Computed values

1. C-type La2O3, W_{i}: DD-RSH-CAM dNN(W–O) at q = 0 2.33 angstrom
2. HfSiO4 (space group I41/amd), W on Hf's site: r²SCAN (remark: this charge state isn't settled) dNN(W–O) at q = -4 2.09 angstrom, off-center displacement of W (charge state -4) 0.72 angstrom
3. MgAl2O4 spinel (space group Fd-3m), interstitial W: HSE dNN(W–O) at q = +4 1.95 angstrom, dNN(W–O) at q = +3 2.05 angstrom, dNN(W–O) at q = +2 2.10 angstrom, dNN(W–O) at q = +1 1.82 angstrom, dNN(W–O) at q = 0 1.82 angstrom, dNN(W–O) at q = -1 1.89 angstrom
4. wurtzite BeO (space group P63mc), W on Be's site: DD-RSH-CAM dNN(W–O) at q = -2 1.84 angstrom, off-center displacement of W (charge state -2) 0.49 angstrom, dNN(W–O) at q = -3 1.91 angstrom, off-center displacement of W (charge state -3) 0.35 angstrom, dNN(W–O) at q = -4 2.02 angstrom, off-center displacement of W (charge state -4) 0.31 angstrom
5. Aurivillius-phase SrBi2Ta2O9 (space group Cmc21), W on Sr's site: r²SCAN dNN(W–O) at q = +4 1.73 angstrom, off-center displacement of W (charge state +4) 0.71 angstrom, dNN(W–O) at q = +3 1.73 angstrom, off-center displacement of W (charge state +3) 0.66 angstrom, dNN(W–O) at q = +2 2.02 angstrom, off-center displacement of W (charge state +2) 0.94 angstrom